{"formula": "O dangling bond with three Hf back bonds close to the interface of amorphous HfO₂ on monolayer MoS₂", "case": "2.0 Å into the amorphous HfO2 from interface 1, Fermi level at the VBM of monolayer MoS2, against H2 molecules", "xc": "r2SCAN+rVV10", "remark": "one site in one model; the carrier is trapped on other atoms nearby; not checked against measurements", "defect formation energy with the hydrogen-passivated site as the starting structure, charge 0 [eV]": 2.22}
{"formula": "amorphous In-Ga-Zn oxide (In:Ga:Zn = 1:3:6)", "case": "O atom (bonded to 4 Zn; 2.79 Å from the defect) at interstitial H (charge -1; as H on metal; nearest metals Zn at 1.6 Å, Zn at 1.7 Å, Zn at 2.7 Å, Zn at 3.0 Å and Zn at 3.0 Å)", "xc": "r²SCAN", "remark": "such values missed their lab check; a learned potential made the glass; usually not the lowest form at this charge", "NQCC C_Q for ¹⁷O [MHz]": -2.41, "asymmetry parameter of the nuclear quadrupole interaction": 0.66}
{"formula": "clean Mo(110)", "case": "reaction Hf(NMe2)4 → Hf(NMe2)3* + NMe2* (Hf(NMe2)4 = tetrakis(dimethylamido)hafnium) at a full inhibitor layer of ethanol (bound by EtOH → C2H5O* + ½ H2; 5.9 per nm²), 1.54 nm² periodic slab model", "xc": "rev-vdW-DF2//r2SCAN+rVV10", "remark": "not checked against measurements", "ETS relative to the separated reactants [eV]": 2.66, "activation barrier relative to the adsorbed state [eV]": 3.22, "ΔE‡ shift of the TS level by the inhibitor (inhibited − uninhibited, best site on each) [eV]": 5.40}
{"formula": "first saddle point along the reaction coordinate for Y–O cleavage by HF₂⁻ in water (Y₂O₃ modeled as an YF₂(H₂O)-OY(OH)₂(H₂O) cluster)", "case": "3 further explicit waters, etchant at 1 mol/L, a path on which the metal first binds the new group; at this point: Y-F forms", "xc": "B3LYP-D4/C-PCM", "internuclear distance of the scissile Y–O bond to the leaving group [Å]": 2.282, "abs(ν_imag) [cm⁻¹]": 88, "internuclear distance of the nascent Y–F bond [Å]": 2.994, "∠(incoming group···central atom–leaving group) [°]": 75}
{"formula": "gaseous TaF", "case": "name: tantalum monofluoride", "xc": "binary-encounter-Bethe (BEB) theory on Hartree-Fock orbitals with an ωB97M-V threshold", "remark": "not checked against measurements; its ionization threshold is unsure; Hartree-Fock's electronic state may differ from DFT's", "maximum total electron-impact ionization cross section [Å²]": 6.29, "peak position of the electron-impact ionization cross section [eV]": 65}
{"formula": "O-deficient, Mg-doped monoclinic ZrO₂ (P21/c), 3.12% of cation sites holding Mg and 1.56% of O sites empty for charge neutrality", "case": "Zr₃₁MgO₆₃ SQS supercell, one configuration, matched to the polar phase's (001) plane at +1% biaxial strain, own lowest-energy orientation", "xc": "LDA", "remark": "not checked against measurements", "ΔE relative to the polar Pca2_1 film [meV per formula unit]": -38.7}
{"formula": "α-cristobalite SiO₂(101) with a single-silanol density of 4.9 nm⁻²", "case": "band of the Si-O stretch of O bonded to Hf and Si (mixed with the Hf-O stretch of O bonded to Hf and Si; motion of the slab's own bonds; one mode per cell) at the reacting site after the step O-Hf(C5H5)(NMe2)2* → O-HfH(C5H5)(NMe2)* + MeN=CH2 (earlier: HfCp(NMe2)3 binds at O-H and loses NMe2 as HNMe2), slab model with a cell area of 1.6 nm²", "xc": "GGA-PBEsol", "remark": "the product may have lower forms", "mean bond length ⟨r⟩ of the stretching bonds [Å]": 1.616}
{"formula": "isolated neutral S–Zr atom pair", "case": "most stable electronic state found, E = 0 for the dissociated atoms", "xc": "scalar-relativistic LDA", "remark": "not checked against measurements", "interatomic potential at 0.5 Å [eV]": 1204.4, "interatomic potential at 0.6 Å [eV]": 684.7, "interatomic potential at 0.7 Å [eV]": 423.2, "interatomic potential at 0.8 Å [eV]": 272.9, "interatomic potential at 0.9 Å [eV]": 176.4, "interatomic potential at 1 Å [eV]": 112.8}
{"formula": "clean Ru(0001)", "case": "ordered monolayer of the sulfonic acid C8H18O3S (R-SO3H → RSO3* + ½ H2, R = octyl), packing density 4.54 molecules/nm², 2 per supercell", "xc": "r2SCAN+rVV10 on rev-vdW-DF2 geometries", "remark": "this kind of calculation missed its lab check; such changes were mostly too negative", "ΔWF upon coating [eV]": -3.02}
{"formula": "F_O in low-density a-InGaZnO₄ (4.75 g/cm³)", "case": "threefold O site in the pristine host with Ga at 1.83 Å and In at 2.10 and 2.21 Å, EF = EC, ½F₂ and ½O₂ as references", "xc": "HISS", "remark": "a learned potential made the glass; not checked against measurements; one site in one model; includes a lasting rearrangement of the glass", "energy of formation for charge state -1 [eV]": -0.01}
{"formula": "V_O with added S near the a-Al₂O₃/a-InGa₃Zn₂O₈ interface", "case": "in the amorphous Al₂O₃, 0.7 Å away from interface 1", "xc": "HSE", "remark": "one site in one model; its depth differs with its charge; this method missed its lab check", "isotropic HFCC (33S) of the atom with the largest spin population, charge state +3 [MHz]": 22.5}
{"formula": "bulk solid InF₃", "sg": "R-3c", "case": "etch reaction InF3(s) + 2 H(Me2amd)(g) → InF(Me2amd)2(g) + 2 HF(g) (Me2amd = N,N'-dimethylacetamidinate)", "xc": "RPBE//r2SCAN+rVV10", "remark": "only r2SCAN+rVV10 has a lab check's verdict", "ΔE_rxn per atom removed (overall reaction) [eV]": 1.61}
{"formula": "hydroxylated monoclinic HfO₂ (-111) facet with 2.3 terminal OH and 2.3 μ-OH groups per nm²", "case": "Zr atom (in C6H18N3Zr; bonded to 3 N, and to 2 O of the surface) of reacted Zr(NMe2)4 (split into C6H18N3Zr (on Hf and O) and C2H7N (with H from the slab, with no bond to the surface)), surface coverage 0.76 nm⁻²", "xc": "PBEsol ΔSCF on r2SCAN+rVV10 geometries", "remark": "not checked against measurements; other products may be lower; less sure for a transition metal in a compound", "core-level Zr 3d5/2 binding-energy shift (relative to Zr bonded to 4 N in gaseous Zr(NMe2)4) [eV]": 0.53}
{"formula": "gaseous AsH(NHMe)2", "case": "name: bis(methylamino)arsine", "xc": "ωB97X-D3(BJ)", "distance from central As to ligand H [Å]": 1.523, "distance from central As to ligand N [Å]": 1.843, "minimum bond angle θ(H–As–N) [°]": 93, "largest hydrogen–arsenic–nitrogen bond angle [°]": 94, "N–As–N interatomic angle [°]": 106}
{"formula": "hexagonal GaN (P63mc) in which Zn substitutes for 1.39% of the Ga (dopant concentration 6.1×10²⁰ cm⁻³)", "case": "periodic dopants in the neutral charge state, lattice vectors of the r2SCAN-relaxed undoped host, spin-orbit effects omitted", "xc": "r²SCAN", "remark": "not checked against measurements", "ΔE on doping of the lowest split VBM level [eV]": -0.176, "lowest-sublevel spectral weight of the split valence band edge Ev [%]": 17, "energy shift upon doping of the second-lowest component of the split valence band maximum [eV]": 0.096, "share of the valence-band-edge spectral weight in the second-lowest split level [%]": 80}
{"formula": "the reaction MoNBr2* → MoNBr* + Br* on Mo/N-terminated β-Mo2N(001)", "xc": "harmonic transition-state theory on rev-vdW-DF2", "remark": "this method missed its lab check on barriers; the saddle has no imaginary mode on a rigid slab; an earlier saddle may be higher", "200 °C forward rate constant, log10(k/s⁻¹)": 11.1, "300 °C forward rate constant, log10(k/s⁻¹)": 11.3, "400 °C forward rate constant, log10(k/s⁻¹)": 11.5, "log10 kb (s⁻¹ per site, unit coverages) at 300 °C": 6.7}
{"formula": "gaseous MoCl2I⁺", "case": "cation of: dichloroiodomolybdenum", "xc": "ωB97M-V//ωB97X-D3(BJ)", "GS spin multiplicity": 3}
{"formula": "amorphous In-Zn-O with In:Zn = 1:1", "case": "O atom (neighbours Zn at 1.85 Å (which has 4 O), In at 2.13 Å (6 O), In at 2.19 Å (6 O); 3.82 Å from the defect) at an O vacancy (charge 0; the missing O was bonded to 4 In; nearest metals In at 1.7 Å, In at 2.2 Å, In at 2.3 Å, In at 2.6 Å and Zn at 3.1 Å)", "xc": "LAK ΔSCF on r2SCAN geometries", "remark": "not checked against measurements; a learned potential made the glass; includes a lasting rearrangement of the glass", "O 1s core-level binding energy shift relative to the O average in the defect-free film [eV]": -0.52}
{"formula": "the reaction CCN* → CN* + C* on Al-terminated Al3Ta(110)", "xc": "RPBE//rev-vdW-DF2", "remark": "not checked against measurements", "reaction energy with each species adsorbed separately [eV]": 1.42}
{"formula": "gaseous CFBr3", "case": "name: tribromofluoromethane", "xc": "binary-encounter-Bethe (BEB) theory on Hartree-Fock orbitals with an ωB97M-V threshold", "remark": "not checked against measurements", "maximum total electron-impact ionization cross section [Å²]": 13.4, "peak position of the electron-impact ionization cross section [eV]": 71}
{"formula": "hexagonal titanium (Ti)", "sg": "P6₃/mmc, hexagonal", "case": "aluminum diffusing by the vacancy mechanism, substituting for Ti, as a complex with a vacant Ti site", "xc": "r²SCAN", "remark": "this method missed its lab check on differences between solutes", "activation energy for diffusion including vacancy formation, thermal equilibrium vacancies [eV]": 3.28, "Q at fixed vacancy concentration [eV]": 0.94}
{"formula": "HN(CH₃)₂/PtSi(011), Si-terminated, axes b < a < c", "xc": "RPBE//rev-vdW-DF2", "remark": "the same calculation in rev-vdW-DF2 missed its lab check on binding energies", "Gibbs free energy change on adsorption (harmonic) at 200 °C and 10 Pa [eV]": 0.45, "Gibbs free energy change on adsorption (harmonic) at 300 °C and 10 Pa [eV]": 0.70, "Gibbs free energy change on adsorption (harmonic) at 400 °C and 10 Pa [eV]": 0.96}
{"formula": "a-GeO₂", "case": "reaction Ge-O + H2O → Ge-OH + H-O of one molecule with one Ge-O bond, transition structure for scission of a representative 1.75 Å bond in a 132° Ge–O–Ge bridge, target Ge bound to 4 O, departing O to 2 Ge", "xc": "r2SCAN+rVV10", "remark": "a learned potential made the glass; the attacked bond doesn't fully break", "imaginary frequency (rest of the glass fixed) [cm⁻¹]": 831, "Ge–O distance for the scissile bond (attacked to departing atom) [Å]": 1.98, "distance from the molecule-derived O to the attacked Ge site [Å]": 1.94, "internuclear distance r from the transferred H to the O of the attacking molecule [Å]": 1.20, "interatomic distance between the departing O and the migrating H [Å]": 1.22}
{"formula": "β-trisilicon tetranitride", "sg": "P6₃/m, hexagonal", "case": "antisite nitrogen on the silicon sublattice, spin state with total moment 0 μB for defect charge -3 and 1 μB for defect charge -4, metastable form of the defect at charge -3", "xc": "HISS", "remark": "one charge is never the lowest (negative U); the same atoms are lower as another defect; an unsure charge correction; this method missed its lab check", "(4-/3-) level relative to the valence band maximum [eV]": 4.72, "(4-/3-) level's depth below the conduction band minimum [eV]": 1.90}
{"formula": "HfO₂:Gd (Pca2₁, 6.25% cation-site substitution, 1.56% of O sites vacant for charge balance)", "case": "(111) thin film under +1% biaxial strain, one quasirandom Hf₃₀Gd₂O₆₃ supercell", "xc": "LDA", "remark": "not checked against measurements", "lattice parameter a [Å]": 5.216, "b-axis lattice parameter [Å]": 5.017, "c [Å]": 5.049}
{"formula": "bare AlN(10-10)", "case": "band of the Al-O stretch of O bonded to Al and Mo (mixed with the Mo-O stretch of O bonded to Al and Mo; motion of the slab's own bonds; one mode per cell) at the reacting site after the step MoO2Cl2 → MoO2Cl* + Cl*, slab model with a cell area of 0.9 nm²", "xc": "GGA-PBEsol", "remark": "not checked against measurements; the product may have lower forms; rough, from few k-points", "in-plane IR intensity per cell (x + y) [km/mol]": 2.0}
{"formula": "gas-phase reaction Ti(OMe)4(NH3) → Ti(OMe)4 + NH3", "xc": "PBE0-D3(BJ)", "remark": "not checked against measurements", "BDE at 298 K [kJ/mol]": 39.0, "molar reaction entropy Δ_rS_m at 298 K and 1 bar [J/(mol K)]": 136}
{"formula": "Si(100)-(2×1), with one H on each dimer atom", "case": "etch step (*Si)2(*SiH)SiH + HCl(g) → (*Si)2SiHCl + *SiH2 (HCl breaking the Si-Si dimer bond), 1.18 nm² cell", "xc": "r2SCAN+rVV10", "silicon-chlorine distance in the transition-state geometry, for the bond that forms [Å]": 3.15, "silicon-hydrogen distance in the transition-state geometry, for the bond that forms [Å]": 1.71, "Cl-H separation at the saddle point (bond broken in the reaction) [Å]": 1.93, "Si-Si interatomic distance at the saddle point, a bond the reaction breaks [Å]": 2.90, "minimum possible magnitude of the TS imaginary frequency [cm⁻¹]": 599}
{"formula": "cubic cobalt disilicide (CoSi₂)", "sg": "Fm-3m, cubic", "case": "fluorite lattice, pulled along [111], free to deform laterally and in shear", "xc": "r²SCAN", "remark": "the structure may change to another form before the highest stress", "transverse strain ε⊥ orthogonal to [1-10] and the load under an applied tensile strain of 9.4% [%]": -2.8, "transverse strain ε⊥ orthogonal to [1-10] and the load under an applied tensile strain of 10% [%]": -3.0, "transverse strain ε⊥ orthogonal to [1-10] and the load under an applied tensile strain of 12.5% [%]": -3.5, "transverse strain ε⊥ orthogonal to [1-10] and the load under an applied tensile strain of 15% [%]": -3.9, "transverse strain ε⊥ orthogonal to [1-10] and the load under an applied tensile strain of 17.5% [%]": -4.3, "transverse strain ε⊥ orthogonal to [1-10] and the load under an applied tensile strain of 20% [%]": -4.6}
{"formula": "unsupported (111) nanosheet comprising 5 cationic layers of orthorhombic Pca21-ZrO₂", "case": "polar c axis, 1×2 supercell, 1 OH⁻ adsorbed on the positive surface and as many H⁺ on the negative surface per 92 Å² cell", "xc": "r2SCAN+rVV10", "remark": "not checked against measurements", "cation interlayer distance d_1,2, counted from the positive polar face [Å]": 2.979, "cation interlayer distance d_2,3, counted from the positive polar face [Å]": 2.970, "cation interlayer distance d_3,4, counted from the positive polar face [Å]": 2.973, "cation interlayer distance d_4,5, counted from the positive polar face [Å]": 2.959}
{"formula": "amorphous In-Ga-Zn oxide (In:Ga:Zn = 1:2:1)", "case": "O atom (bonded to 1 In, 2 Ga and 1 Zn; to 1 In and 3 Zn without the defect; 2.81 Å from the defect) at interstitial H (charge -1; as a hydroxyl; nearest metals Ga at 2.5 Å, Ga at 2.6 Å, Ga at 2.6 Å, In at 2.7 Å and Ga at 3.4 Å)", "xc": "r²SCAN", "remark": "not checked against measurements; a learned potential made the glass; metals trap two of the electrons, and in HSE06 such forms are almost never as stable as charge +1; includes a lasting rearrangement of the glass; without the cell's charged background, about 0.2 eV higher per unit of positive charge; with the core hole its sign may differ", "initial-state O 1s core-level shift (CLS) from the mean O binding energy in the defect-free film [eV]": -0.06, "initial-state contribution to the O 1s binding energy shift, referenced to the same atom with no defect present [eV]": 0.54}
{"formula": "adatom of copper on the C2/m CuAl(110) surface with aluminum as the topmost layer", "case": "ideal truncation of the bulk, most favorable termination, lattice angle β = 125°", "xc": "PBEsol + transition-state theory with r2SCAN vibrations", "remark": "the same calculation in r2SCAN missed its lab check on pure metals' adatoms; its lowest form is Cu on Al's site plus Al adatom; this ideal face wouldn't be stable in equilibrium", "log10 of the surface-defect hopping diffusivity in cm²/s at 300 °C, parallel to [1-10]": -7.4, "decimal logarithm of the thickness-weighted surface mass diffusivity δD in cm³/s at 100 °C, [1-10] direction, in the stoichiometric crystal": -21.7, "decimal logarithm of the thickness-weighted surface mass diffusivity δD in cm³/s at 300 °C, [1-10] direction, in the stoichiometric crystal": -17.4, "decimal logarithm of the thickness-weighted surface mass diffusivity δD in cm³/s at 400 °C, [1-10] direction, in the stoichiometric crystal": -16.2}